Computed values

At the rev-vdW-DF2 level, the band of the Si-O stretch of OH bonded to Si (mixed with the motion of the slab's own bonds; the lower in wavenumber of 2 such; 3 modes per cell) on amorphous SiO₂ with 4.1 OH/nm² (in-plane cell area of 1.5 nm²) (remark: such values missed their lab check in r2SCAN+rVV10; one small patch, and a learned potential made the glass) shows an intensity-weighted mean harmonic frequency of 908 cm⁻¹.

According to DFT-PBEsol, the band of the O-H stretch of OH bonded to Ga (one mode per cell) at the reacting site before the step O-H* + O-SiH2(NEt2)* → (O)2SiH2* + HNEt2 (earlier: SiH2(NEt2)2 binds at O-H and loses NEt2 as HNEt2) on amorphous InGaZnO₄ with 6.9 OH/nm² (in-plane cell area of 1.2 nm²) (remark: such values missed their lab check in r2SCAN+rVV10; one small patch, and a learned potential made the glass) has a harmonic wavenumber of 3701 cm⁻¹.